Crystal; System; Method; Remark; Result
free pair of neutral carbon and titanium atoms; state: lowest found, energy reference: free atoms; scalar-relativistic r2SCAN; not checked against measurements; "pair interaction energy at an interatomic distance of 0.35 Å 842.8 eV; pair interaction energy at an interatomic distance of 0.4 Å 607.4 eV; pair interaction energy at an interatomic distance of 0.45 Å 451.8 eV; pair interaction energy at an interatomic distance of 0.5 Å 341.3 eV"
an isolated pair of neutral Tc and Pb atoms; lowest electronic state found, relative to the separate atoms; scalar-relativistic LDA; not checked against measurements; "pair interaction energy at an interatomic distance of 0.4 Å 7957.3 eV; pair interaction energy at an interatomic distance of 0.45 Å 5555.1 eV; pair interaction energy at an interatomic distance of 0.5 Å 3987.9 eV; pair interaction energy at an interatomic distance of 0.6 Å 2205.4 eV; pair interaction energy at an interatomic distance of 0.7 Å 1279.4 eV; pair interaction energy at an interatomic distance of 0.8 Å 755.7 eV"
free pair of neutral tin and lanthanum atoms; state: lowest found, energy reference: free atoms; scalar-relativistic PBE0; not checked against measurements; "pair interaction energy at an interatomic distance of 2.4 Å -1.268 eV; pair interaction energy at an interatomic distance of 2.6 Å -2.007 eV"
an isolated pair of neutral Al and Pb atoms; lowest electronic state found, relative to the separate atoms; scalar-relativistic LDA; not checked against measurements; "pair interaction energy at an interatomic distance of 0.25 Å 9978.1 eV; pair interaction energy at an interatomic distance of 0.3 Å 6412.7 eV; pair interaction energy at an interatomic distance of 0.35 Å 4331.9 eV; pair interaction energy at an interatomic distance of 0.4 Å 3029.5 eV; pair interaction energy at an interatomic distance of 0.45 Å 2164.4 eV; pair interaction energy at an interatomic distance of 0.5 Å 1575.3 eV"
free pair of neutral oxygen and tungsten atoms; state: lowest found, energy reference: free atoms; scalar-relativistic PBE0; "not checked against measurements; lacks spin-orbit coupling, which matters here"; "pair interaction energy at an interatomic distance of 1.4 Å -3.490 eV; pair interaction energy at an interatomic distance of 1.5 Å -5.740 eV"
free pair of neutral vanadium and strontium atoms; state: lowest found, energy reference: free atoms; scalar-relativistic ωB97M-V; not checked against measurements; "pair interaction energy at an interatomic distance of 1.2 Å 52.77 eV; pair interaction energy at an interatomic distance of 1.3 Å 34.84 eV; pair interaction energy at an interatomic distance of 1.4 Å 23.13 eV; pair interaction energy at an interatomic distance of 1.5 Å 15.43 eV; pair interaction energy at an interatomic distance of 1.6 Å 10.39 eV; pair interaction energy at an interatomic distance of 1.8 Å 4.715 eV"
an isolated pair of neutral Be and Mg atoms; lowest electronic state found, relative to the separate atoms; scalar-relativistic Hartree-Fock; not checked against measurements; "pair interaction energy at an interatomic distance of 2 Å 1.624 eV; pair interaction energy at an interatomic distance of 2.2 Å 0.771 eV; pair interaction energy at an interatomic distance of 2.4 Å 0.337 eV; pair interaction energy at an interatomic distance of 2.6 Å 0.147 eV"
free pair of neutral calcium and silver atoms; state: lowest found, energy reference: free atoms; scalar-relativistic PBE0; not checked against measurements; "pair interaction energy at an interatomic distance of 0.6 Å 955.6 eV; pair interaction energy at an interatomic distance of 0.7 Å 550.4 eV; pair interaction energy at an interatomic distance of 0.8 Å 323.2 eV; pair interaction energy at an interatomic distance of 0.9 Å 198.0 eV; pair interaction energy at an interatomic distance of 1 Å 125.9 eV; pair interaction energy at an interatomic distance of 1.1 Å 82.00 eV"